Within r2SCAN, CaLaPd₄In₂ (P-6m2) is found to have an elastic constant (C11) of 140 GPa, an elastic constant (C12) of 75.8 GPa, an elastic constant (C13) of 49.4 GPa, an elastic constant (C33) of 94.1 GPa and an elastic constant (C44) of 26.0 GPa.
AgCd3Zr3F20 (P63/m) was studied in r2SCAN, where its energy above hull equals 14 meV/atom, its cohesive energy equals 4.73 eV/atom and its density equals 4.49 g/cm³.